Computed values

Calculations on GaAl7Sb2As6 (Pmm2) with SevenNet-l3i5 (machine-learned potential) yield an E$_{mix}$ (ref. GaAl$_7$As$_8$ and GaAl$_7$Sb$_8$, both Pmm2) of 38.57 meV/atom.